According to rev-vdW-DF2, COOH/Mo(321) with 1.8 acac nm⁻² preadsorbed (1.67 nm² cell, acac: acetylacetonate) (remark: the layer has a lower arrangement that the search missed) has a shortest bond from adsorbate O to surface Mo of 2.15 Å, a shortest bond from adsorbate C to surface Mo of 2.12 Å, a longest O-C bond length within the adsorbate of 1.36 Å and a O-H bond length within the adsorbate of 0.98 Å.